DFT results

* monoclinic NbTaSc₂O₈ (space group #5): WC (remark: doubtful: it includes the strain energy of another functional's geometry) energy difference ΔE with respect to the P2 arrangement having 75% dissimilar-atom pairs 41.36 meV/atom